Simulation summary

reaction (Cp)* → cyclo[CCHCHCHCH]* + H* on Al-terminated D023-ZrAl3(110) by r2SCAN+rVV10//rev-vdW-DF2 (remark: the same calculation in rev-vdW-DF2 missed its lab check) → forward activation barrier from the adsorbed reactant 1.29 eV
Si monovacancy near the interface between Si2N2O and Si(001), 0.9 Å into the Si from interface 2, at a site bonded to 1 N + 1 O + 2 Si by TASK (remark: one site in one model; shallow levels aren't counted; the carrier is trapped on other atoms nearby; a broken-symmetry spin state) → stable charge state at the Si VBM 0.00 e, q at EF = E_CBM of Si -1 e
N-decorated V_O near the interface between amorphous Al2O3 and monolayer WSe2, 1.7 Å into the a-Al2O3 from interface 1 by r2SCAN+rVV10 (remark: one site in one model; not checked against measurements) → dissociation energy for release of a free N atom, defect charge q = +1 in both initial and final states 4.25 eV, dissociation energy for release of a free N atom, defect charge q = 0 in both initial and final states 4.86 eV, Eb (>0 bound, free N atom reference) with EF at the VBM of ML WSe2 5.24 eV, binding energy of N relative to the free atom (positive = bound), Fermi energy at the gap centre of monolayer WSe2 5.94 eV, binding energy relative to a free N atom, positive if bound, Fermi level at the conduction-band bottom of 1L WSe2 6.65 eV
bixbyite In2O3 (space group Ia-3, no. 206), rhenium substitutional on indium, In site with O coordination number 6 and average bond distance 2.19 Å, supercell moment 0 μB for charge +4, 1 μB for charge +3 by DD-r2SCAN (remark: such barriers missed their lab check, and real ones can be far lower) → electron capture barrier Eb (classical, CCD, initial charge state q = +4) 0.86 eV, electron capture barrier from Marcus theory (initial charge state +4) 0.86 eV
interstitial Ti in amorphous La2O3, q = +4, mean over supercells by r²SCAN (remark: a learned potential made the glass) → Bader charge of Ti at the start of migration 2.25 e, net spin moment at the start of migration 0.0 μB, first-neighbor distance of Ti at the starting point of the migration path 1.81 Å, distortion energy of the amorphous matrix in the initial state of migration 7.06 eV
clean TiN(100) surface after addition of 8.4 O/nm², recoil ejection of TiO4 from the surface, E_kick = 29.64 eV away from the surface along its normal, on TiO4 as a whole incl. bridging ligands, single run, 1 Ti-N and 4 O-Ti anchoring bonds, Ti 0.25 Å below the topmost atom, 0.71 nm² cell, 0 K by r2SCAN molecular dynamics → vertical displacement of TiO4 at 7.59 fs 0.520 Å, vertical displacement of TiO4 at 16.56 fs 1.04 Å, vertical displacement of TiO4 at 26.88 fs 1.54 Å, vertical displacement of TiO4 at 39.61 fs 2.02 Å, vertical displacement of TiO4 at 58.99 fs 2.55 Å, vertical displacement of TiO4 at 81.07 fs 3.01 Å
Mo3Al (space group Pm-3n), Si on Mo's site, rich limits set by the pure elements or spontaneous vacancies, ignoring other compounds by r²SCAN (remark: not checked against measurements) → dissolution energy of Si from bulk Si (Mo-rich) 1.08 eV, dissolution energy of Si from bulk Si (Al-rich) 0.74 eV
amorphous InGaZnO_x (In/Ga/Zn molar ratio 1/3/6), In atom (neighbours O at 2.10, 2.11, 2.15 and 2.19 Å; H at 1.90 Å; nearest metal Zn at 3.22 Å; 1.9 Å from the defect) at an O vacancy holding two H (charge +2; as one H on metal and a hydroxyl; the missing O was bonded to 3 In and 1 Zn; nearest metals In at 2.2 Å, In at 2.4 Å, Zn at 2.5 Å, In at 3.1 Å and In at 3.2 Å) by r²SCAN (remark: not checked against measurements; a learned potential made the glass; without the cell's charged background, about 0.2 eV higher per unit of positive charge; with the core hole its sign may differ) → In 1s binding energy shift in the initial-state approximation, relative to the In mean in the pristine film 0.51 eV, defect-induced initial-state shift in the In 1s binding energy of the same atom 0.23 eV
amorphous indium zinc oxide with an atomic In:Zn ratio of 5:1, O atom (bonded to 3 In and 1 Zn; 2.94 Å from the defect) at an O vacancy with one H 2.3 Å away (charge -1; as H on metal; the missing O was bonded to 1 In and 2 Zn; the metals nearest to the vacant site are Zn at 1.5 Å, Zn at 1.6 Å, In at 1.8 Å, In at 3.0 Å and In at 3.7 Å) by r²SCAN (remark: such values missed their lab check; a learned potential made the glass; it may ionize in a larger cell; metals trap two of the electrons, and in HSE06 such forms are almost never as stable as charge +1) → electric quadrupole coupling constant C_Q of the O-17 nucleus 1.99 MHz, quadrupole asymmetry parameter η 0.54
shorted metal-ferroelectric-metal structure of Pca2_1 ZrO2(001) with W(110) as top and bottom electrodes, N = 8 cation planes, bcc W electrodes strained to the film lattice, abrupt monodomain model, P from the cubic (Fm-3m) fluorite reference, top interface modified by −1/2 O and +1/2 N per outermost cation, P toward the top interface by PBEsol on r2SCAN+rVV10 geometries (remark: the same calculation in HSE06 missed its lab check) → electron SBH at the interface on the tail side of the polarization vector 1.29 eV, electron injection barrier at the electrode to which the polarization points 1.12 eV, hole barrier Φh at the interface with negative bound polarization charge 2.57 eV, Φp (P pointing toward the interface) 2.74 eV
monoclinic HfO2 (space group P21/c), Al on Hf's site next to La on Hf's site, charge -1, spin 1/2, about C1 symmetry by DD-PBE0 on HSE06 geometries (remark: this charge is never the stable one) → total spin-up minus spin-down population of the Al atoms 0.00 electrons, total spin-up minus spin-down population of the Hf atoms -0.02 electrons, total spin-up minus spin-down population of the La atoms 0.01 electrons, total spin-up minus spin-down population of the O atoms 1.01 electrons
aqueous cleavage of the Ge-O bond of Ge(GeH3)2(OH)-OGeH3 (a cluster model of germanium's native oxide) by F⁻, plus 3 explicit H2O, etchant conc. 1 M, proceeding associatively by ωB97M-V/C-PCM//B3LYP-D4 (remark: this method missed its lab check) → overall free-energy barrier ΔG‡ (25 °C, largest climb from the reactants or any earlier minimum) 59.0 kJ/mol, log₁₀(k_TST/s⁻¹) per bond (25 °C, [etchant] = 1 M) 2.5
reaction Ir(MeCp)(cod)* → Ir(cyclo[C(CH2)CHCHCHCH])(cod)* + H* on Ir(100), cod: 1,5-cyclooctadiene by harmonic transition-state theory on r2SCAN+rVV10//rev-vdW-DF2 (remark: the same calculation in rev-vdW-DF2 missed its lab check on barriers; an adsorbate's ring lies on the surface, and has nearly left its metal) → log10 of the site-normalized backward rate constant in s⁻¹ at unit coverages, 300 °C -26.3
wurtzite AlN, lithium substitutional on aluminum next to a gallium substitutional on aluminum, charge 0, spin 1, about Cs symmetry, nucleus: N with 3 Al at 1.89 to 1.92 Å and 1 Li at 2.21 Å, with the most spin by DD-PBE0 on HSE06 geometries → isotropic hyperfine parameter A_iso of ¹⁴N 9.87 MHz, ¹⁴N dipolar HFCC A_dip (A∥ = A_iso + 2A_dip) 17.4 MHz, ¹⁴N nuclear quadrupole coupling constant 5.56 MHz, local spin population from Voronoi analysis 0.748 electrons
gas-phase reaction TiEt(OMe)3 → Ti(OMe)3 + Et by PBE0-D3(BJ) → reaction entropy at 298 K and 1 bar 192 J/(mol K)
amorphous InGaZnO4, Ga atom (bonded to 4 O; 3.26 Å from the defect) at interstitial H (charge -1; as H on metal; nearest metals Ga at 1.7 Å, Zn at 1.7 Å, Zn at 2.7 Å, Ga at 3.3 Å and Ga at 3.3 Å) by r²SCAN (remark: not checked against measurements; a learned potential made the glass; usually not the lowest form at this charge; includes a lasting rearrangement of the glass; without the cell's charged background, about 0.2 eV higher per unit of positive charge; with the core hole its sign may differ) → Ga 1s binding energy shift in the initial-state approximation, relative to the Ga mean in the pristine film -0.17 eV, defect-induced initial-state shift in the Ga 1s binding energy of the same atom -0.07 eV
N2O* → N2* + O* on Ru(0001) at a DMPD precoverage of 1.3 nm⁻², 1.59 nm² cell, dmpd: 2,4-dimethylpentadienyl by harmonic transition-state theory on rev-vdW-DF2 (remark: this method missed its lab check on clean surfaces' barriers) → lg(k_fwd/s⁻¹) at 200 °C 11.9, lg(k_fwd/s⁻¹) at 300 °C 12.2, lg(k_fwd/s⁻¹) at 400 °C 12.4, log10 of the site-normalized backward rate constant in s⁻¹ at unit coverages, 300 °C -10.7, log10(reaction probability per collision from the gas) at 300 °C, site blocking by the layer ignored 0.0
interstitial Mn in amorphous HfSiO4, q = +4, EF = Eg/2 above the VBM, average of the lowest-energy sites of all cells by HSE06 on r2SCAN geometries (remark: not checked against measurements; a learned potential made the glass; charge or spin leaves the guest in some cells; this method may prefer other sites) → dissolution energy with respect to a free Mn atom 0.77 eV
amorphous gallium zinc oxide with an atomic Ga:Zn ratio of 5:1, Ga atom (bonded to 4 O; 3.89 Å from the defect) at an O vacancy (charge +2; the missing O was bonded to 3 Ga; nearest metals Ga at 1.9 Å, Ga at 2.2 Å, Ga at 2.3 Å, Ga at 3.0 Å and Ga at 3.5 Å) by r²SCAN (remark: such values missed their lab check; a learned potential made the glass; the sign means little, as η is near 1) → ⁷¹Ga quadrupole coupling C_Q (eQV_zz/h) 16.3 MHz, quadrupole asymmetry parameter η 0.96
isolated Lu⁰–Hg⁰ atom pair, lowest electronic state obtained, classical binary collision, repulsive part of the potential only, energy in the centre-of-mass frame by scalar-relativistic Hartree-Fock (remark: not checked against measurements) → transport cross-section σtr at E = 100 eV 5.66 Å², transport cross-section σtr at E = 300 eV 3.68 Å², transport cross-section σtr at E = 1000 eV 2.19 Å², transport cross-section σtr at E = 3000 eV 1.29 Å²
β-Ga2O3 (space group C2/m), S on O's site next to a vacancy of O, in its lowest form at each charge by r²SCAN (remark: not checked against measurements) → lowest principal elastic dipole moment at charge 0 (positive sign: defect expands the lattice) 1.6 eV, intermediate principal elastic dipole component, charge 0 (sign convention: positive = expansive) 7.6 eV, P1 in the 0 charge state (elastic dipole principal values ordered P1 ≥ P2 ≥ P3, positive for dilatation of the crystal) 14.7 eV
O at the Ir(111)/TiN(111) coincidence interface with N-terminated TiN, 1 solute per 1.02 nm², 16:13 surface unit cell match, twist angle 13.9°, TiN strain 0.8% and 0.8% by r²SCAN (remark: this method missed its lab check; an idealized interface, with no sites tried inside the TiN) → ΔW_sep per solute atom (Rice-Wang), solute on the TiN fracture surface, negative for embrittlement -0.17 eV, shift in the work of separation per unit interface area due to segregation, for cleavage leaving the solute on TiN -0.03 J m-2
intermediate in the aqueous cleavage of the W-N bond of WO2(OH)-NHWO2OH (a cluster model of the oxidised surface of a nitride of W) by HF with H3O⁺, 3 further explicit waters, etchant at 1 mol/L, its parts already together, a path on which the metal first binds the new group; at this point: with the bond whole and a new group other than water on the metal by ωB97M-V/SMD//B3LYP-D4 → Wiberg index of the scissile W–N bond to the leaving group 0.51, intrinsic atomic orbital (IAO) charge on the W center 2.09 e, intrinsic atomic orbital (IAO) charge of the departing nitrogen -0.93 e, Wiberg bond order (WBO) of the new tungsten–fluorine bond 0.63
GaN(0001) with 75% NH2 and 25% NH3 on the top-layer Ga sites, C atom (in C2H3O2, which has no bond to the surface; bonded to 3 H and C) of reacted acetic acid (split into C2H3O2 (with no bond to the surface) and H (on N)), θ = 0.95 nm⁻² by r2SCAN ΔSCF on r2SCAN+rVV10 geometries (remark: not checked against measurements; the slab has an unscreened polarization field; other products may be lower) → chemical shift ΔEb of the carbon 1s binding energy relative to carbon bonded to 3 hydrogen atoms and to carbon in AcOH vapour -2.71 eV, C 1s chemical shift in the initial-state approximation, referenced to carbon bonded to 3 H and one C in the free AcOH molecule -1.58 eV, C 1s final-state shift vs. C with 3 H and one C as nearest neighbors in AcOH vapor -1.13 eV